Q: What does DFT-r2SCAN give for F on O's site in HfZrO4 (Pc) (polar orthorhombic phase, Hf and Zr in alternate (001) planes, charge -1, at a 3-fold site of O, C1 symmetry, atom: the defect's F, with 2 Zr, 1 Hf and 4 O as neighbours)?
A: The Einstein wavenumber ν̃_E in the stiffest direction with the remaining atoms held fixed is 441 1/cm, the ν̃_E (intermediate-stiffness axis, all other atoms fixed) is 339 1/cm and the ν̃_E (softest axis, all other atoms fixed) is 217 1/cm.

Q: What does HSE06-D3(BJ)//r2SCAN+rVV10 with a CCSD(T) cluster correction give for the etch step (*N)2(*NH)SiF + CF4(g) → (*N)2SiF2 + *NH(CF3) (CF4 breaking the Si-N back bond (to *NH)) on β-Si$_{3}$N$_{4}$(0001) with a mixed termination of 6.0 NH and 6.0 F per nm² (in-plane cell area of 1.50 nm²) (remark: r2SCAN+rVV10 missed its lab check on barriers; a structure isn't fully relaxed)?
A: The E$_{act}$ (adsorbed reactants → TS) is 5.17 eV, the transition state energy E$_{TS}$ referenced to the free reactants is 4.99 eV, the ΔE‡_rev (from an intermediate) is 2.14 eV and the largest energy rise from any state to a later one on the reaction profile (overall barrier) is 5.17 eV.

Q: What does PBEsol on HSE06 geometries give for Ag on Zn's site next to Sn on Zn's site in wurtzite ZnO (P63mc) (charge +2, spin 1/2, about C1 symmetry, nucleus: O with 3 Zn at 1.98 Å and 1 Ag at 2.15 Å, 2.15 Å from the atom with the most spin)?
A: The a$_{iso}$(¹⁷O) is -28.3 MHz, the anisotropic ¹⁷O hyperfine coupling constant b (A∥ = a + 2b) is -28.6 MHz, the eQV_zz/h at the ¹⁷O nucleus is -2.88 MHz and the net unpaired spin inside the atomic Voronoi polyhedron is 0.180 electrons.

Q: What does rev-vdW-DF2//r2SCAN+rVV10 give for the ligand transfer F* + BCl3 → Cl* + BFCl2, which hands Cl to a top Hf atom (originally bonded to 6 F) on amorphous HfOF2 (1.39 nm² cell) (remark: r2SCAN+rVV10 missed its lab check on barriers; a lower path may exist; one site of one small amorphous model; the barrier may be largely the molecule's release from another site)?
A: The E(TS) − E(adsorbed state) is 0.42 eV, the apparent activation barrier relative to the separated reactants is -0.01 eV and the E$_{a}$,rev (from the adsorbed products) is 0.53 eV.

Task: estimate the HSE06 ΔSCF on r2SCAN+rVV10 geometries result for a C atom (bonded to 2 F and C) of intact adsorbed hexafluorobutadiene on hydroxylated m-ZrO$_{2}$($\bar{1}$11) at a bridging OH coverage of 4.5 nm⁻² (adsorbed at a surface density of 0.75 × 10¹⁴ per cm²) (remark: not checked against measurements).
Answer: C 1s binding energy shift relative to C bonded to 2 F and C in gas-phase C$_{4}$F$_{6}$ -1.88 eV

Q: What does optB88-vdW//rev-vdW-DF2 give for the reaction Rh(CH2CHCHCH2)(Cp)* + H* → Rh(CH2CHCHCH2)* + CpH* on Rh(211) precovered with 11.2 H per nm² (1.78 nm² cell) (remark: the same calculation in rev-vdW-DF2 missed its lab check on clean surfaces' barriers; the barrier may be too low, as DFT didn't follow the whole path; DFT didn't follow the whole path)?
A: The activation energy relative to the separately adsorbed reactants is 0.73 eV.

Q: What does r2SCAN+rVV10 give for the band of the rock of CH3 bonded to C (the lower in wavenumber of 2 such; 4 modes per cell) at the reacting site after the step O-H* + Ru(EtCp)(dmpd) → O-Ru(dmpd)* + EtCpH (dmpd = 2,4-dimethylpentadienyl) on α-cristobalite SiO2(101) with 4.9 single silanols per nm² (1.6 nm² cell) (remark: such values missed their lab check in r2SCAN+rVV10; the product may have lower forms)?
A: The harmonic frequency ω of the band's lowest-frequency mode is 993 1/cm and the maximum harmonic wavenumber among the band's modes is 1042 1/cm.

Task: estimate the RPBE//r2SCAN+rVV10 result for the reaction O-H* + O-AlMe2* → (O)2AlMe* + CH4 (later ligand exchange; following O-H* + AlMe3 → O-AlMe2* + CH4; the grafted Al is bonded to one O and one OH of the surface) on amorphous Ta2O5 with 4.7 OH per nm² (1.27 nm² cell) (remark: not checked against measurements; one patch of a glass that a learned potential made).
Answer: reaction energy with products at infinite separation -0.45 eV, energy change of reaction to the separated products at the most favorable site identified -1.05 eV, reaction energy to the adsorbed products, before desorption -0.36 eV and E$_{des}$ of the gaseous product -0.09 eV

Task: estimate the PBE0-D3(BJ)//ωB97X-D3(BJ) (ωB97X-V for some structures) result for the gas-phase ligand exchange CoCp2 + Al(CH3)3 → Co(CH3)Cp + Al(CH3)2Cp (remark: not checked against measurements; spin-contaminated).
Answer: enthalpy of TS 2 of 2 at 298 K relative to the separated reactants, doublet surface 61.8 kJ/mol

Q: What does PBEsol + defect scattering theory give for interstitial O next to a vacancy of Al in Al (Fm-3m)?
A: The specific residual resistivity (dilute limit) is 4.00 μΩ cm per at.%.

Q: What does harmonic transition-state theory on RPBE//rev-vdW-DF2 give for the dissociation of adsorbed SiH$_{2}$Cl$_{2}$ into adsorbed SiH$_{2}$Cl and adsorbed Cl on the Si-terminated (10$\bar{1}$2) surface of TaSi$_{2}$ precovered with 9.2 Cl per nm² (A = 1.53 nm²) (remark: the surface itself rearranges; the layer rearranges into a higher form than its reference, and a lower one may exist; an adsorbed state may be short-lived; the layer has a lower arrangement that the search missed; counts from the reactant's rearranged layer; the top may be too high, as its layer is in a higher form than the reactant's; may include a further rebuilding of the surface; the layer is metastable; only an estimate, as no saddle converged)?
A: The log10 of the backward rate constant in site⁻¹ s⁻¹ at 300 °C and unit coverages is -0.2.

Q: What does DFT-PBEsol give for Au_6 cluster on the clean RuAl(110) surface (most stable horizontal arrangement)?
A: The minimum intra-cluster Au-Au bond length is 2.73 Å, the nearest-neighbor distance to a surface Al atom is 2.51 Å, the net Bader charge of the cluster is -3.15 e, the m$_{s}$ of the cluster (Hirshfeld, net) is 0.0 μB and the adhesion energy relative to the free cluster frozen in its supported geometry (positive = bound) is 13.11 eV.

Task: estimate the r2SCAN on HSE06 geometries result for a Li dopant on an Al site adjacent to a Mg dopant on an Al site ($\mathrm{Li_{Al}}$–$\mathrm{Mg_{Al}}$) in wurtzite aluminum nitride (P6$_{3}$mc, hexagonal) (charge -1, spin 1, about Cs symmetry, nucleus: N with 3 Al at 1.82 to 1.85 Å and 1 Li at 1.92 Å, 3.23 Å from the atom with the most spin, mean of 2 alike) (remark: in a test radical the isotropic part was over 25% off the all-electron value).
Answer: isotropic ¹⁴N hfcc 3.72 MHz and axial part b of the ¹⁴N hyperfine interaction (A∥ = a$_{iso}$ + 2b) 1.85 MHz

Q: What does optB88-vdW//rev-vdW-DF2 give for dissociation of adsorbed C$_{2}$H$_{2}$ into 2 adsorbed CH on the Si-terminated Mo$_{3}$Si(110) surface precovered with 17.7 Si per nm² (A = 1.35 nm²) (remark: the same calculation in rev-vdW-DF2 missed its lab check on clean surfaces' barriers; the surface itself rearranges; the search may have missed a lower arrangement of the layer; the barrier may be too low, as DFT didn't follow the whole path)?
A: The energy barrier for the surface reaction from the adsorbed initial state is 1.37 eV, the TS energy vs. gas-phase reactant is -0.98 eV and the change in apparent activation energy relative to the clean surface, both measured from the gas phase is 0.20 eV.

Task: estimate the detailed balance with unit sticking on optB88-vdW//rev-vdW-DF2 result for Al(C2H5)2(MeCp) adsorbed on Al-terminated D023-ZrAl3(110) (remark: the same calculation in rev-vdW-DF2 missed its lab check on binding energies; some starts fell apart, so it may be short-lived).
Answer: log10 of the rate constant for desorption in s⁻¹ at 200 °C 5.0, log10 of the rate constant for desorption in s⁻¹ at 300 °C 7.3 and log10 of the rate constant for desorption in s⁻¹ at 400 °C 8.8

Task: estimate the r2SCAN with half a core hole result for an O atom (of a hydroxyl; neighbours Ga at 1.89 Å (which has 4 O), Zn at 2.10 Å (5 O), Zn at 2.21 Å (4 O); H at 0.977 Å; 0.98 Å from the defect) at interstitial H (charge +1; as a hydroxyl; nearest metals Zn at 2.3 Å, Ga at 2.5 Å, Ga at 2.6 Å, Zn at 2.7 Å and Ga at 3.1 Å) in amorphous indium gallium zinc oxide with an atomic ratio of In:Ga:Zn = 1:3:6 (1 eV broadening applied, energy calibrant: measured ZnO peak) (remark: such values missed their lab check; a learned potential made the glass).
Answer: onset energy of the oxygen K-edge NEXAFS spectrum at the 0.25 Mb level 534.62 eV, centre of gravity of the oxygen K-edge X-ray absorption spectrum over 528–548 eV 540.20 eV and position of the only O K-edge absorption peak 538.8 eV

Task: estimate the DFT-r2SCAN result for Si-site Cl at the commensurate MoSi$_{2}$(110)/TaN(0001) heterointerface, with tetragonal MoSi$_{2}$ and N-terminated TaN of WC type (Si replaced by a solute atom 0.6 Å from the interface, coverage one solute per 0.71 nm², 4 and 9 surface cells matched, relative rotation 0.1°, TaN strained 2.8% and 2.5%) (remark: not checked against measurements; an idealized interface, with no sites tried inside the TaN).
Answer: solute binding energy relative to a substitutional site in bulk MoSi$_{2}$, negative if bound -1.96 eV

Q: What does HSE06 on r2SCAN+rVV10 geometries give for HfS2 (P-3m1) with V on 11.1% of the Hf sites (1.7×10²¹ cm⁻³) (bulk layered crystal, periodic array of neutral dopants, at the undoped r2SCAN+rVV10 lattice, no spin-orbit coupling) (remark: not checked against measurements)?
A: The mean energy of the third-lowest minority-spin V d level in the conduction band (above the valence band edge) is 3.44 eV, the bottom of the third-lowest minority-spin V d level in the conduction band (above the valence band edge) is 3.26 eV, the top of the third-lowest minority-spin V d level in the conduction band (above the valence band edge) is 3.67 eV, the filling of the third-lowest minority-spin V d level in the conduction band is 0.0 % and the share on V of the third-lowest minority-spin V d level in the conduction band is 45 %.

Task: estimate the ωB97M-V/SMD//B3LYP-D4 result for the aqueous oxidation of the Si-Si bond of SiH(OSiH3)(SiH3)-SiH3 (a cluster model of silicon's native oxide) by ClO⁻ (3 further explicit waters, etchant at 1 mol/L, a second alternative to the lowest path found, multistep oxidation) (remark: this method missed its lab check; only the oxidant's O transfer was searched, and its Cl transfer may be much faster).
Answer: overall free-energy barrier ΔG‡ (25 °C, largest climb from the reactants or any earlier minimum) 47.6 kJ/mol

Task: estimate the scalar-relativistic r2SCAN result for the isolated neutral Hf–Tl diatomic system (lowest-energy electronic state found).
Answer: energy gap between the two lowest electronic configurations found at 1.8 Å 0.21 eV, energy gap between the two lowest electronic configurations found at 2 Å 0.21 eV, energy gap between the two lowest electronic configurations found at 2.2 Å 0.05 eV, energy gap between the two lowest electronic configurations found at 2.4 Å 0.12 eV and energy gap between the two lowest electronic configurations found at 2.6 Å 0.11 eV

Task: estimate the r2SCAN+rVV10 result for layered hexagonal (held flat) GaN with In on 16.7% of the cation sites (clamped to the wurtzite phase's (0001) plane at -2% biaxial strain, one quasi-random Ga40In8N48 cell) (remark: not checked against measurements).
Answer: energy relative to the wurtzite film 646.5 meV per formula unit

Q: What does RPBE give for interstitial O at the coincidence interface of Al3Sc(111) with O-terminated α-quartz SiO2(0001) (areal solute density 1/0.87 nm⁻², commensurate 3:4 surface cells, θ = 30°, ε(SiO$_{2}$) = 1.7%, 1.7%) (remark: the same calculation in r2SCAN missed its lab check; an idealized interface, with no sites tried inside the SiO2; the partner has distorted; the fracture surfaces are metastable; may depend strongly on the coverage; a lower structure may exist; the conductor would break within itself first; the bare oxygen-rich face may have a lower form)?
A: The solute-induced change in the work of separation per solute atom in the Rice-Wang model, solute on the Al$_{3}$Sc side after fracture (negative = embrittling) is 0.39 eV.

Task: estimate the optB88-vdW on rev-vdW-DF2 geometries result for an ordered monolayer of the carboxylic acid C11H5F17O2 (R-COOH → RCOO* + ½ H2, R = 1H,1H,2H,2H-perfluorodecyl) on bare Au(111) (remark: not checked against measurements; without the herringbone reconstruction; a small difference, which magnifies errors).
Answer: ΔE$_{rxn}$ per additional molecule for a coverage change from 2.29 to 2.75 nm⁻² (exothermic if negative) -0.8 eV and ΔE$_{rxn}$ per additional molecule for a coverage change from 2.75 to 3.43 nm⁻² (exothermic if negative) -1.4 eV

Q: What does r2SCAN-D4/SMD//B3LYP-D4 give for the cleavage of the Si–Ge bond by HF in water for the Si(OH)F$_{2}$-GeH$_{3}$ cluster model of SiGe (microsolvated by 3 extra waters, 1 mol/L etchant, associative route) (remark: this method missed its lab check; ωB97M-V's barriers for Ge and SiGe are far above those from measured etch rates)?
A: The overall free-energy barrier ΔG‡ (25 °C, largest climb from the reactants or any earlier minimum) is 65.2 kJ/mol and the log₁₀(k$_{TST}$/s⁻¹) per bond (25 °C, [etchant] = 1 M) is 1.4.

Q: What does optB88-vdW//rev-vdW-DF2 give for SiH$_{2}$Cl adsorbed at 4.8 CH$_{3}$ nm⁻² precoverage on the Si-terminated tetragonal WSi$_{2}$(112) surface (A = 1.24 nm²) (remark: the same calculation in rev-vdW-DF2 missed its lab check on clean surfaces; the surface itself rearranges; the layer rearranges into a higher form than its reference, and a lower one may exist)?
A: The energy of formation from SiH$_{4}$(g), HCl(g) and H$_{2}$(g) is -0.95 eV and the shift in adsorption energy vs. the clean surface (positive if weaker) is 0.81 eV.

Task: estimate the DFT-HSE06 result for a Mg dopant on an Al site adjacent to a Zn dopant on an Al site ($\mathrm{Mg_{Al}}$–$\mathrm{Zn_{Al}}$) in sapphire (aluminium oxide) (charge 0, spin 1, about C1 symmetry, nucleus: O with 2 Al at 1.84 to 1.93 Å, 1 Mg at 1.99 Å and 1 Zn at 2.24 Å, with the most spin).
Answer: local p-channel spin population (PAW-sphere projection) 0.555 electrons

Task: estimate the PBEsol on r2SCAN geometries result for an extra Y atom in hydrogenated amorphous silicon, with 10% H (mean over cells' lowest sites) (remark: not checked against measurements; a learned potential made the glass; charge or spin leaves the guest in some cells).
Answer: (+1/0) CTL above the VBM 0.72 eV

Q: What does DD-PBE0 give for fluorine substituting for oxygen in amorphous indium gallium oxide with In:Ga = 1:1 (parent site O, CN = 3: Ga (1.83 Å), In (2.09 Å), In (2.10 Å)) (remark: a learned potential made the glass; not checked against measurements; one site in one model; includes a lasting rearrangement of the glass)?
A: The Fermi level, counted upwards from the conduction band minimum, at which the ion takes two electrons and parts into a neutral O vacancy and a distant ion (charge +1) is 0.52 eV.

Task: estimate the HSE06 on r2SCAN+rVV10 geometries result for the antipolar Pbca phase of ZrO$_{2}$ with Sc and W substituted on 12.5% and 6.25% of the cation sites, respectively (stress-free, Zr$_{26}$Sc$_{4}$W$_{2}$O$_{64}$ SQS supercell, one configuration) (remark: not checked against measurements).
Answer: offset of the highest occupied level from that of the polar Pca2_1 phase, aligned at the anions -0.11 eV and conduction band minimum relative to that of the polar Pca21 phase (aligned at the anions) -0.12 eV

Task: estimate the r2SCAN+rVV10 result for polar orthorhombic (Pca21) ZrO$_{2}$ with Nd on 6.25% of the cation sites and compensating vacancies on 1.56% of the O sites ((111) epitaxial film, -2% biaxial strain, alloy modeled by one Zr$_{30}$Nd$_{2}$O$_{63}$ SQS) (remark: not checked against measurements; functionals disagree widely).
Answer: ε$_{r}$^S (static, mean) 26.2, static dielectric constant perpendicular to the film plane at constant strain 28.4, static relative permittivity ε$_{r}$ along the long axis a at constant strain 21.5, clamped static relative permittivity along b 25.9 and static k value along the polar c axis at fixed strain 31.3

Task: estimate the PBEsol at r2SCAN's lattice result for the C self-interstitial adjacent to an interstitial O atom ($\mathrm{C_{i}}$–$\mathrm{O_{i}}$) in 4H-silicon carbide (4H polytype, charge -2, C1 symmetry, local vibrational mode: the 2nd highest of 4 found about its light atoms).
Answer: harmonic wavenumber ν̃ 1091 1/cm

Task: estimate the DFT-r2SCAN result for a Nb dopant on an Y site ($\mathrm{Nb_{Y}}$) in YAG (yttrium aluminum garnet) (Ia$\bar{3}$d, cubic) (remark: the spin is unsure).
Answer: unpaired-spin count for q = +2 0.0, unpaired-spin count for q = +1 1, unpaired-spin count for q = 0 2, unpaired-spin count for q = -1 1, local magnetic moment on the Nb atom in charge state +1, within its PAW sphere 0.79 μB and local magnetic moment on the Nb atom in charge state 0, within its PAW sphere 1.51 μB